Ge–O bond cleavage in Ge(OGeH3)(OH)2-OGeH3 (a cluster model of GeO2) by HF in aqueous solution (3 additional explicit water molecules, 1 M etchant, associative mechanism) was studied in PBE0-D3(BJ)/SMD//B3LYP-D4 (remark: this method missed its lab check; the change with temperature is unreliable), where its log10 of the Eyring rate constant per bond (s⁻¹) at 80 °C and 1 M etchant equals 4.8. the Si-N bond-breaking reaction in wet etching of silicon nitride by aqueous F⁻ (cluster model Si(NH2)2F-NHSiH3) (no further explicit waters, etchant at 1 mol/L, associative path) was studied in r2SCAN-D4/SMD//B3LYP-D4 (remark: this method missed its lab check; the change with temperature is unreliable; with so few waters the separated reactants lie too high, so the etchant seems too reactive; ωB97M-V's Si-N barriers are far below those from measured etch rates), where its log10 of the Eyring rate constant per bond (s⁻¹) at 80 °C and 1 M etchant equals -4.9.